Computed values

| formula | case | theory | remark | log10 of the reaction probability per collision from the gas (300 °C, if the layer doesn't block it) |
|---|---|---|---|---|
| the reaction CH3OH* → CH3O* + H* on Ru(0001) precovered with 1.9 (MeCp) per nm² | 1.59 nm² cell | harmonic transition-state theory on RPBE//rev-vdW-DF2 | any barrier to entering the layer is left out | -8.7 |